Crystal  Case  Method  Remark  Eb/n relative to isolated adatoms (positive = attractive) [eV]  E_(N−1) + E1 − EN (adsorbed clusters and isolated adatom) [eV]  E/atom above the bulk metal [eV]  Energy released per atom on forming the adsorbed cluster from free gas-phase atoms (positive if exothermic) [eV]  E_frag (4 + 2 atoms, fragments adsorbed) [eV]  E_frag (3 + 3 atoms, fragments adsorbed) [eV]
6-atom Ag cluster on TiN(111) capped by 1 ML O occupying the N sites of the following layer  lowest-energy structure found, unreacted with the surface  r2SCAN+rVV10  this method missed its lab check; an idealized termination  0.75  1.29  1.14  2.03  1.68  0.92